DFT results

r2SCAN run on tetragonal Ni₇AlGe₂ (nickel aluminum germanide) [No. 139] finished: reflectivity at 450 nm = 51 %, reflectivity at 550 nm = 59 %, reflectivity at 633 nm = 64 %, reflectivity at 650 nm = 65 %
r2SCAN run on ScNiRuIn [F-43m] finished: incompressibility = 151 GPa
r2SCAN+rVV10 run on trigonal Cs₃CaPb₂Cl₉ (cesium calcium lead chloride) [No. 164] finished: m* of holes parallel to the (001) plane = 0.88 mₑ, c-axis hole mass mh,c = 0.69 mₑ
r2SCAN run on orthorhombic intermetallic Y₂Pt₉Al [No. 65] finished: real part of the relative permittivity at 633 nm = -6.3, imaginary part of the dielectric function at 633 nm = 25